1. BaPdZnSb2(110) slab (P4/nmm), 7.1 Å film: hybrid DFT (HSE06) calculated band-gap energy 0.0 eV
2. Zr4AgZn (P4/mmm), (101) surface, 9.4 Å film: DFT (PBEsol) DOS near EF (about ±0.2 eV) 1.075 states/eV per atom
3. Zr2PtAu3 (P4mm), Mo substituting for Zr (next to 6 Au and 4 Pt), 1 in 8: DFT (r2SCAN) substitution energy E_sub 3.3 eV
4. Mo2GaC MAX phase, ruthenium replacing molybdenum, 1 in 16: DFT (r2SCAN) DOS near EF (about ±0.4 eV) 0.563 states/eV per atom
5. Pt5Zn4Ga(101) slab (P4/mmm), 5.6 Å film: DFT (PBEsol) mean nearest-neighbour (NN) spacing 2.514 Å, separation of the film's two opposite outermost atomic planes 5.000 Å, shortest nearest-neighbor distance 2.463 Å
6. Sc3RuAl2 (P4/mmm), iron replacing ruthenium, 1 in 4: vdW-DF-cx DOS near EF (about ±0.4 eV) 0.426 states/eV per atom
7. Au4Zn3In (P4/mmm), neutral zinc on the gold site, 32-atom cell: DFT (r2SCAN) average nearest-neighbor outward relaxation at the defect site -0.024 Å, maximum displacement of a host atom from its unrelaxed position 0.415 Å
8. ordered Sn0.125Ge0.75Si0.125 (Amm2), neutral germanium vacancy (site 3 of 4), 32-atom cell, from the pure elements: MACE-MPA-0 (machine-learned potential) E_form 2.0 eV
9. Nb3S (C2), nitrogen replacing sulfur, 1 in 8: DFT (r2SCAN) DOS near EF (about ±0.4 eV) 0.593 states/eV per atom
10. ordered In0.75Al0.25Sb (Amm2): DFT (r2SCAN) enthalpy of formation -0.2 eV/atom
11. Ni2In3Au5Ag2 (Imm2): DFT (r2SCAN) DOS near EF (about ±0.4 eV) 0.421 states/eV per atom
12. CdHgTe2 (P3m1): PET-OMat-S (machine-learned potential) mean atomic volume 37 A^3/atom
13. Y3Cu4Ge4 (Immm): DFT (r2SCAN) volumetric mass density 7.002 g/cc, mean nearest-neighbour (NN) spacing 2.616 Å, cell parameter a 4.187 Å, lattice parameter b 6.625 Å, unit cell dimension c 13.88 Å, average nearest-neighbor distance around Ge (CN = 3) 2.509 Å
14. SrMnCr2O8 (P-3): DFT (r2SCAN) (remark: not the ground state) largest atomic spin magnetic moment 4.081 μ_B
15. Y2Sb(001) slab (P4/nmm), 8.4 Å film: DFT (r2SCAN) γ_surf 0.9 J/m2
16. NpAsS (P4/nmm): MS1 magnetic moment per atom 1.2 μB/atom